L21 AlCo2Ta | PBEsol+DMFT | maximum PM-phase persistent d-shell moment: 0.477 Bohr magnetons | largest unscreened (instantaneous) d-shell local moment: 1.449 Bohr magnetons | mass enhancement factor: 1.840
NiLaN [P42/mmc, no. 131], substitutional oxygen on the nitrogen site, 1 of 8 replaced | PBEsol+DMFT | maximum PM-phase persistent d-shell moment: 0.027 Bohr magnetons | largest unscreened (instantaneous) d-shell local moment: 0.910 Bohr magnetons
SrRhGa [P4/nmm] | PBEsol+DMFT | maximum PM-phase persistent d-shell moment: 0.000 Bohr magnetons | largest unscreened (instantaneous) d-shell local moment: 1.114 Bohr magnetons | mass enhancement factor: 1.029
Ni5Pd2Co [Immm, no. 71], (001) surface plane, t_film = 7.5 Å | PBEsol+DMFT | maximum PM-phase persistent d-shell moment: 1.316 Bohr magnetons | largest unscreened (instantaneous) d-shell local moment: 1.781 Bohr magnetons | mass enhancement factor: 2.971